Computed values

compound; space group; system; theory; result
Hg2CdTe3; Cc; sulfur at an interstitial site; the study of a defect (r2SCAN+rVV10, against HSE06's band edges); "defect formation energy at mid-gap under the most favorable growth conditions 1.59 eV; interstitial formation energy at mid-gap (elemental reference) 1.05 eV"
BaBi2O6; P-31m; interstitial O; the study of a defect (r2SCAN, against HSE06's band edges); "defect formation energy at mid-gap under the most favorable growth conditions 0.97 eV; interstitial formation energy at mid-gap (elemental reference) 0.82 eV"
PdP4F12; I-43m; lithium at an interstitial site; the study of a defect (r2SCAN+rVV10, against HSE06's band edges); defect formation energy at mid-gap under the most favorable growth conditions 2.88 eV
ordered MgSn0.5Ge0.5P2; I-4; substitutional silicon on the phosphorus site; the study of a defect (r2SCAN, against HSE06's band edges); defect formation energy at mid-gap under the most favorable growth conditions 2.25 eV
ZnIn2SnSb4; I-42m; lithium at an interstitial site; the study of a defect (r2SCAN, against HSE06's band edges); "defect formation energy at mid-gap under the most favorable growth conditions 0.20 eV; interstitial formation energy at mid-gap (elemental reference) -0.77 eV"
hexagonal β-CuSCN; -; substitutional silicon on the sulfur site; the study of a defect (r2SCAN, against HSE06's band edges); defect formation energy at mid-gap under the most favorable growth conditions 4.69 eV
ordered Sb2Se2.25S0.75; P-1; substitutional chromium on the antimony site; the study of a defect (r2SCAN+rVV10, against HSE06's band edges); defect formation energy at mid-gap under the most favorable growth conditions 1.14 eV
Cu2CdGeSe2S2; C2; substitutional arsenic on the sulfur site; the study of a defect (r2SCAN, against HSE06's band edges); defect formation energy at mid-gap under the most favorable growth conditions 1.07 eV
geikielite (MgTiO3); R-3; interstitial H; the study of a defect (r2SCAN, against HSE06's band edges, with one trapped carrier's self-interaction removed); defect formation energy at mid-gap under the most favorable growth conditions 0.49 eV
Ga7Te10; R32; substitutional arsenic on the tellurium site; the study of a defect (r2SCAN+rVV10, against HSE06's band edges); defect formation energy at mid-gap under the most favorable growth conditions 0.98 eV
La3SnO6; R-3; zinc at an interstitial site; the study of a defect (r2SCAN, against HSE06's band edges); "defect formation energy at mid-gap under the most favorable growth conditions 1.57 eV; interstitial formation energy at mid-gap (elemental reference) 1.43 eV"
MgHgTe2; R3m; Na on Mg's site; the study of a defect (r2SCAN+rVV10, against HSE06's band edges); "defect formation energy at mid-gap under the most favorable growth conditions 0.64 eV; E_form (lowest-energy defect site, midgap E_F, growth conditions favouring the defect) 0.64 eV"
Pb2SbI; R-3m; interstitial Cu; the study of a defect (r2SCAN+rVV10, against HSE06's band edges); "defect formation energy at mid-gap under the most favorable growth conditions 1.34 eV; interstitial formation energy at mid-gap (elemental reference) 1.34 eV"
MgZnSi2As4; I-4; Na on Zn's site; the study of a defect (r2SCAN, against HSE06's band edges, with one trapped carrier's self-interaction removed); "defect formation energy at mid-gap under the most favorable growth conditions 0.73 eV; E_form (lowest-energy defect site, midgap E_F, growth conditions favouring the defect) 0.73 eV"
Cu2HgGeSe2S2; C2; nickel at an interstitial site; the study of a defect (r2SCAN, against HSE06's band edges); "defect formation energy at mid-gap under the most favorable growth conditions 1.58 eV; interstitial formation energy at mid-gap (elemental reference) 1.05 eV"
NbS2Br2; C2/m; substitutional zirconium on the niobium site; the study of a defect (r2SCAN+rVV10, against HSE06's band edges); defect formation energy at mid-gap under the most favorable growth conditions 0.28 eV
Ag2CdGeS4; Pna21; substitutional boron on the germanium site; the study of a defect (r2SCAN, against HSE06's band edges); defect formation energy at mid-gap under the most favorable growth conditions 0.61 eV
In2AlSb3; I-4m2; interstitial Cu; the study of a defect (r2SCAN+rVV10, against HSE06's band edges); "defect formation energy at mid-gap under the most favorable growth conditions 1.34 eV; interstitial formation energy at mid-gap (elemental reference) 1.23 eV"
willemite (Zn2SiO4); -; substitutional indium on the silicon site; the study of a defect (r2SCAN, against HSE06's band edges, with one trapped carrier's self-interaction removed); defect formation energy at mid-gap under the most favorable growth conditions 2.69 eV
PtSiSb; Pbca; interstitial H; the study of a defect (r2SCAN+rVV10, against HSE06's band edges); defect formation energy at mid-gap under the most favorable growth conditions 1.66 eV
LaMo2SbO9; C2/c; Sr on La's site; the study of a defect (r2SCAN, against HSE06's band edges, with one trapped carrier's self-interaction removed); defect formation energy at mid-gap under the most favorable growth conditions 0.81 eV
CuBe2GaS4; I-42m; Co on Ga's site; the study of a defect (r2SCAN, against HSE06's band edges); defect formation energy at mid-gap under the most favorable growth conditions -0.31 eV
Ag2CdSiSe3S; Cm; interstitial H; the study of a defect (r2SCAN+rVV10, against HSE06's band edges); defect formation energy at mid-gap under the most favorable growth conditions 1.50 eV
ordered InSb0.5As0.5; P-4m2; substitutional tin on the arsenic site; the study of a defect (r2SCAN+rVV10, against HSE06's band edges); defect formation energy at mid-gap under the most favorable growth conditions 0.68 eV
LaBiO4; C2/c; interstitial S; the study of a defect (r2SCAN, against HSE06's band edges); "defect formation energy at mid-gap under the most favorable growth conditions 4.75 eV; interstitial formation energy at mid-gap (elemental reference) -2.60 eV"
Ag3Cu3P2S8; P1; nitrogen at an interstitial site; the study of a defect (r2SCAN, against HSE06's band edges); "defect formation energy at mid-gap under the most favorable growth conditions 2.78 eV; interstitial formation energy at mid-gap (elemental reference) 1.75 eV"
La2O2(O2); C2/m; substitutional arsenic on the lanthanum site; the study of a defect (r2SCAN, against HSE06's band edges); "defect formation energy at mid-gap under the most favorable growth conditions 4.70 eV; E_form (lowest-energy defect site, midgap E_F, growth conditions favouring the defect) 4.70 eV"
ordered Hg0.75Cd0.25Te; P-43m; zinc at an interstitial site; the study of a defect (r2SCAN+rVV10, against HSE06's band edges); "defect formation energy at mid-gap under the most favorable growth conditions 0.83 eV; interstitial formation energy at mid-gap (elemental reference) 0.08 eV"
Al7BN8; Cm; interstitial P; the study of a defect (r2SCAN, against HSE06's band edges); "defect formation energy at mid-gap under the most favorable growth conditions 4.27 eV; interstitial formation energy at mid-gap (elemental reference) 4.27 eV"
PdSe; P42/mbc; silver at an interstitial site; the study of a defect (r2SCAN, against HSE06's band edges); "defect formation energy at mid-gap under the most favorable growth conditions 0.61 eV; interstitial formation energy at mid-gap (elemental reference) 0.60 eV"
ordered MgGe0.5Si0.5N2; Pmn21; aluminum at an interstitial site; the study of a defect (r2SCAN, against HSE06's band edges); "defect formation energy at mid-gap under the most favorable growth conditions 6.07 eV; interstitial formation energy at mid-gap (elemental reference) 3.85 eV"
CdZn2Se3; Cc; substitutional lithium on the zinc site; the study of a defect (r2SCAN+rVV10, against HSE06's band edges); defect formation energy at mid-gap under the most favorable growth conditions 0.11 eV